At the rev-vdW-DF2 level, the WOF4 + HCOOH reaction WOF4(g) + 3 HCOOH(g) → W(s) + 3 CO2(g) + H2O(g) + 4 HF(g) (remark: this method missed its lab check, putting depositions too far uphill) shows a reaction energy (electronic) of 2.13 eV, a Gibbs reaction energy at 200 °C, all gases at 1 bar each of -0.43 eV, a Gibbs reaction energy at 300 °C, all gases at 1 bar each of -0.94 eV and a Gibbs reaction energy at 400 °C, all gases at 1 bar each of -1.44 eV.
According to rev-vdW-DF2, the reaction MoH2Cp2(g) + 4 Si2Cl6(g) → MoSi2(s) + 6 SiCl4(g) + 14/3 C2H2(g) + 2/3 CH4(g) (remark: this method missed its lab check, putting depositions too far uphill) has a reaction energy (electronic) of 7.46 eV, a Gibbs reaction energy at 200 °C, all gases at 1 bar each of 2.60 eV, a Gibbs reaction energy at 300 °C, all gases at 1 bar each of 1.68 eV and a Gibbs reaction energy at 400 °C, all gases at 1 bar each of 0.77 eV.